HSE06+D3 predicts that monoclinic AuPS2 (space group Cm) has a cell volume per atom of 22 A^3/atom.
PET-MAD-S 1.6 (machine-learned potential) predicts that cubic CaAlF6 (space group Fm-3m) has a cell volume per atom of 16 A^3/atom.
DFT-PBEsol gives Hf2Ti2CN (space group Pm) a cell volume per atom of 14 A^3/atom.
PET-MAD-S 1.6 (machine-learned potential) gives tetragonal Mg2SSe (space group P-4m2) (+1.5% biaxial strain in the (100) plane) a cell volume per atom of 25 A^3/atom.
DFT-PBEsol predicts that zinc-blende SiGe (at 6 GPa) has a cell volume per atom of 20 A^3/atom.
DFT-HSE06 predicts that hexagonal Na3AgTe (space group P63/m) has a cell volume per atom of 30 A^3/atom.
DFT-r2SCAN predicts that cubic CsBaHgSb (space group F-43m) has a cell volume per atom of 40 A^3/atom.
DFT-PBEsol predicts that orthorhombic Ru4NiPdAl4 (space group Amm2) has a cell volume per atom of 13 A^3/atom.
DFT-HSE06 predicts that Na5LiO6 (space group R32) has a cell volume per atom of 12 A^3/atom.
DFT-PBEsol predicts that tetragonal Cd4SeSPo2 (space group I-4) has a cell volume per atom of 31 A^3/atom.
SevenNet-l3i5+D3(BJ) (machine-learned potential) gives cubic Cs3TeO4F (space group P-43m) (+3% biaxial strain in the (111) plane) a cell volume per atom of 27 A^3/atom.
rVV10 gives triclinic AuPSe4 (space group P-1) a cell volume per atom of 29 A^3/atom.
optB88-vdW predicts that cubic BaSr3O4 (space group Pm-3m) (+1% biaxial strain in the (001) plane) has a cell volume per atom of 19 A^3/atom.
DFT-PBEsol predicts that orthorhombic HZO (space group Cmmm) has a cell volume per atom of 13 A^3/atom.
r2SCAN+SOC gives cubic lithium thioantimonate (space group P-43m) a cell volume per atom of 22 A^3/atom.
PET-OMAD-S (machine-learned potential) predicts that orthorhombic BaLi2AlS4 (space group I222) has a cell volume per atom of 22 A^3/atom.
SevenNet-0 (machine-learned potential) predicts that orthorhombic BaSeI (space group Immm) has a cell volume per atom of 42 A^3/atom.
DFT-PBEsol predicts that hexagonal tricobalt nitride (space group P6322) (-1.5% biaxial strain in the (11-20) plane) has a cell volume per atom of 9 A^3/atom.
DFT-r2SCAN predicts that monoclinic Sn7Ge (space group Cm) (at 2 GPa) has a cell volume per atom of 32 A^3/atom.
PET-OMAD-S (machine-learned potential) gives tetragonal gallium antimonide (space group P42/mnm) a cell volume per atom of 30 A^3/atom.
DFT-PBEsol gives hexagonal CsNdS2 (space group P63/mmc) a cell volume per atom of 30 A^3/atom.
DFT-r2SCAN predicts that orthorhombic RbNaAuSb (space group Ama2) has a cell volume per atom of 33 A^3/atom.
DFT-HSE06 gives monoclinic NaLi3B2F10 (space group C2/m) (-0.5% biaxial strain in the (001) plane) a cell volume per atom of 11 A^3/atom.
optPBE-vdW predicts that Al2GeTe (space group I-42d) has a cell volume per atom of 28 A^3/atom.